Computed values

Calculations on Pb7S2Se2Te3 [P-1] with MACE-MPA-0 (machine-learned potential) yield a polycrystalline shear modulus in the Voigt-Reuss-Hill approximation of 20.62 GPa, an E_VRH of 52.46 GPa, a Voigt-Reuss-Hill Poisson ratio ν_VRH of 0.272, a polycrystalline longitudinal sound velocity of 2.924 km/s, a polycrystalline shear wave velocity of 1.636 km/s and a Debye temperature (elastic) of 171.4 K.
With PET-OMat-S (machine-learned potential), we obtain for TaNb2MoW12 [Fmmm] a polycrystalline shear modulus in the Voigt-Reuss-Hill approximation of 112.0 GPa, an E_VRH of 295.1 GPa, a maximum zone-centre phonon frequency ω_max of the modelled cell of 270.8 1/cm, a mixing energy relative to NbMoW6 and TaNbW6 in the Pmmm structure of -0.338 meV per atom, a Voigt-Reuss-Hill Poisson ratio ν_VRH of 0.317 and a polycrystalline longitudinal sound velocity of 4.988 km/s.
Calculations on Ca3MoO6 [R-3] with PET-MAD-S 1.6 (machine-learned potential) yield a polycrystalline shear modulus in the Voigt-Reuss-Hill approximation of 48.75 GPa, an E_VRH of 128.0 GPa, a C11 of 195.1 GPa, a C12 of 71.22 GPa, a C13 of 85.07 GPa and a C33 of 154.0 GPa.
Calculations on Cs3RbPd2H4 [Amm2] with DFT-r2SCAN yield a polycrystalline shear modulus in the Voigt-Reuss-Hill approximation of 5.52 GPa, an E_VRH of 14.70 GPa, a mixing energy relative to Cs2PdH2 and Rb2PdH2 in the I4/mmm structure of 4.934 meV per atom, a Voigt-Reuss-Hill Poisson ratio ν_VRH of 0.331, a polycrystalline longitudinal sound velocity of 2.225 km/s and a polycrystalline shear wave velocity of 1.117 km/s.
Calculations on Cu3AlIn2Se6 [C2] with rVV10 yield a polycrystalline shear modulus in the Voigt-Reuss-Hill approximation of 14.20 GPa, an E_VRH of 36.83 GPa, a maximum zone-centre phonon frequency ω_max of the modelled cell of 337.8 1/cm, a mixing energy relative to CuAlSe2 and CuInSe2 in the P-4m2 structure of -8.348 meV per atom and a Voigt-Reuss-Hill Poisson ratio ν_VRH of 0.297.
With MACE-MPA-0 (machine-learned potential), we obtain for RbNa2ReO4 [I-4] a polycrystalline shear modulus in the Voigt-Reuss-Hill approximation of 15.93 GPa, an E_VRH of 41.75 GPa, a C11 of 85.77 GPa, a C12 of 15.09 GPa, a C13 of 26.90 GPa and a C33 of 38.73 GPa.
With DFT-PBEsol, we obtain for Pb2TiSnO6 [P4/mmm] a polycrystalline shear modulus in the Voigt-Reuss-Hill approximation of 90.95 GPa, an E_VRH of 233.0 GPa, a C11 of 301.7 GPa, a C12 of 121.6 GPa, a C13 of 113.3 GPa and a C33 of 297.0 GPa.
With PET-OMat-S (machine-learned potential), we obtain for La8P4S3 [C2/m] a polycrystalline shear modulus in the Voigt-Reuss-Hill approximation of 34.94 GPa, an E_VRH of 88.60 GPa, a Voigt-Reuss-Hill Poisson ratio ν_VRH of 0.268, a polycrystalline longitudinal sound velocity of 4.585 km/s, a polycrystalline shear wave velocity of 2.582 km/s and a Debye temperature (elastic) of 281.2 K.
With MACE-MPA-0 (machine-learned potential), we obtain for Mg2CdZnO4 [Cm] a polycrystalline shear modulus in the Voigt-Reuss-Hill approximation of 32.84 GPa, an E_VRH of 89.01 GPa, a Voigt-Reuss-Hill Poisson ratio ν_VRH of 0.355, a polycrystalline longitudinal sound velocity of 5.685 km/s, a polycrystalline shear wave velocity of 2.695 km/s and a Debye temperature (elastic) of 380.7 K.
With DFT-r2SCAN, we obtain for Zn3Se2Te [F222] a polycrystalline shear modulus in the Voigt-Reuss-Hill approximation of 28.67 GPa, an E_VRH of 74.16 GPa, a C11 of 105.9 GPa, a C12 of 26.60 GPa, a C13 of 47.77 GPa and a C33 of 82.84 GPa.
Calculations on Fr2KAlCl6 [Fm-3m] with PET-MAD-S 1.6 (machine-learned potential) yield a polycrystalline shear modulus in the Voigt-Reuss-Hill approximation of 11.76 GPa, an E_VRH of 30.09 GPa, a C11 of 46.82 GPa, a C12 of 10.69 GPa, a C44 of 8.76 GPa and a Voigt-Reuss-Hill Poisson ratio ν_VRH of 0.279.
With PET-MAD-S 1.6+D3(BJ) (machine-learned potential), we obtain for Ga2TeS [P2/m] a polycrystalline shear modulus in the Voigt-Reuss-Hill approximation of 13.46 GPa, an E_VRH of 35.28 GPa and a Voigt-Reuss-Hill Poisson ratio ν_VRH of 0.310.
Calculations on Ta4SnC2P [P-6m2] with PET-MAD-S 1.6 (machine-learned potential) yield a polycrystalline shear modulus in the Voigt-Reuss-Hill approximation of 81.60 GPa, an E_VRH of 210.3 GPa, a C11 of 258.2 GPa, a C12 of 96.08 GPa, a C13 of 127.5 GPa and a C33 of 278.7 GPa.
With PET-MAD-S 1.6 (machine-learned potential), we obtain for TaIr2Ga [I4/mmm] a polycrystalline shear modulus in the Voigt-Reuss-Hill approximation of 108.3 GPa, an E_VRH of 282.8 GPa, a C11 of 354.8 GPa, a C12 of 214.9 GPa, a C13 of 146.5 GPa and a C33 of 454.1 GPa.
With DFT-r2SCAN, we obtain for Li2CdSiTe3Se [Cm] a polycrystalline shear modulus in the Voigt-Reuss-Hill approximation of 13.62 GPa, an E_VRH of 35.70 GPa, a mixing energy relative to Li2CdSiSe4 and Li2CdSiTe4 in the I-42m structure of 5.924 meV per atom, a Voigt-Reuss-Hill Poisson ratio ν_VRH of 0.311, a polycrystalline longitudinal sound velocity of 3.340 km/s and a polycrystalline shear wave velocity of 1.750 km/s.
With PET-OMat-S (machine-learned potential), we obtain for Hf3Mn2Ag [P4/mmm] a polycrystalline shear modulus in the Voigt-Reuss-Hill approximation of 45.43 GPa, an E_VRH of 121.6 GPa, a C11 of 228.8 GPa, a C12 of 81.47 GPa, a C13 of 87.82 GPa and a C33 of 167.1 GPa.